r²SCAN on HSE06 geometries gives a defect pair of Hf-site Y and an O-site vacancy (YHf–VO) in monoclinic HfO2 (q = 0, S = 1/2, 3-fold coordinated O site with a mean Hf–O distance of 2.08 Å, approximate C1 symmetry) a combined contribution of all hafnium atoms to the net spin magnetisation of 0.52 electrons, a combined contribution of all oxygen atoms to the net spin magnetisation of 0.32 electrons and a combined contribution of all yttrium atoms to the net spin magnetisation of 0.16 electrons.